DFT results

[DFT (PBE)] Al2PAs in P3m1, No. 156: θ_D from elastic constants = 441.1 K
[DFT (PBE)] W3Ag in P2/m, No. 10: Poisson's ratio (Hill) = 0.360, polycrystalline P-wave velocity = 4.474 km/s, polycrystalline transverse sound velocity = 2.092 km/s, θ_D from elastic constants = 275.7 K